Computed values

The complex formed by substitutional N on the O site and substitutional Al on the Si site in α-quartz silicon(IV) oxide (charge 0, spin 1, about C1 symmetry, nucleus: O with 1 Si at 1.58 Å and 1 Al at 1.70 Å, 2.78 Å from the atom with the most spin) was studied in r²SCAN on HSE06 geometries (remark: in a test radical the isotropic part was over 25% off the all-electron value), where its isotropic ¹⁷O hyperfine coupling a equals -4.45 MHz and its axial ¹⁷O hyperfine coupling b (A∥ = a + 2b) equals -2.54 MHz.

N on O's site next to N on O's site in monoclinic HfO2 (P21/c) (charge -1, spin 1/2, on the O site with 4 Hf at a mean 2.20 Å and the O site with 4 Hf at a mean 2.20 Å, about Ci symmetry, nucleus: O with 4 Hf at 2.14 to 2.26 Å, 2.78 Å from the atom with the most spin, mean of 2 alike) was studied in PBEsol on HSE06 geometries (remark: this charge is never the stable one), where its isotropic ¹⁷O hyperfine coupling a equals -3.29 MHz, its axial ¹⁷O hyperfine coupling b (A∥ = a + 2b) equals -3.14 MHz and its net spin on the atom (in its Voronoi cell) equals 0.020 electrons.